Calculated properties

## monoclinic ZrTa2C3 (C2/c), (010) slab, slab thickness = 4.8 Å
r2SCAN results
⟨dNN⟩: 2.163 Å
film thickness (nucleus to nucleus): 3.275 Å
shortest interatomic distance d_min: 2.072 Å

## tetragonal VNi2Zn (P4/mmm), (110) slab, slab thickness = 9.0 Å
r2SCAN results
⟨dNN⟩: 2.466 Å
film thickness (nucleus to nucleus): 7.593 Å
shortest interatomic distance d_min: 2.426 Å